Simulation summary

| crystal | space group | case | theory | result |
|---|---|---|---|---|
| Al4 Co4 Ta1 Ti3 | Pmm2, #25 | biaxial ε∥ = +0.5%, (001) plane | OFR2 | calculated band gap 0.00 eV |
| Mg3Hg2Se5 | I-4m2 | -0.75% biaxial strain in the (001) plane | DFT-HSE06 | volume per atom 27.4 Å³ per atom |